Simulation summary

Within r²SCAN, aluminum at the Σ5 (310)[001] symmetric tilt grain boundary in fcc iridium (0.94 nm² per solute atom) (remark: not checked against measurements) is found to have a surface segregation energy from a substitutional site in bulk Ir, solute left at its as-cleaved site (negative if bound) of -0.03 eV.